Calculated properties

SrCa5Ni3Si9 [Amm2] | r2SCAN | mean nearest-neighbour (NN) distance of strontium for a coordination number of 9 3.175 angstrom
ordered Sr₀.₅Ca₀.₅AsP₂ [P1, No. 1] | HSE06 | mean nearest-neighbour (NN) distance of strontium for a coordination number of 9 3.224 angstrom
Ni₃CaSr₅Si₉ [Amm2, No. 38] | r2SCAN | mean nearest-neighbour (NN) distance of strontium for a coordination number of 9 3.350 angstrom
ordered Ba₀.₅Sr₁.₅IrO₄ [Amm2, No. 38] | r2SCAN | mean nearest-neighbour (NN) distance of strontium for a coordination number of 9 2.715 angstrom
ordered Ba₁.₅Sr₀.₅SnO₄ [Amm2, No. 38] | HSE06 | mean nearest-neighbour (NN) distance of strontium for a coordination number of 9 2.805 angstrom